First-principles data

Q: What does rev-vdW-DF2 give for CH3OH(a) → CH3O(a) + H(a) on the Rh(100) facet?
A: The stretched O-H bond length in the TS geometry (bond breaking) is 1.33 Å, the transition-state imaginary-mode wavenumber with immobile slab atoms, sign dropped is 1223 cm^-1, the Q_ads^TS (Bader, net) is -0.21 e and the zero-point energy correction to the forward activation energy is -0.22 eV.

Task: estimate the rev-vdW-DF2 result for HCOOH* → HCOO* + H* on Mo(321) already carrying 2.7 × 10¹⁴ CH2CHCH2/cm² (surface cell area 1.11 nm²).
Answer: stretched O-H bond length in the TS geometry (bond breaking) 1.28 Å, transition-state imaginary-mode wavenumber with immobile slab atoms, sign dropped 1307 cm^-1, Q_ads^TS (Bader, net) -1.28 e and zero-point energy correction to the forward activation energy -0.17 eV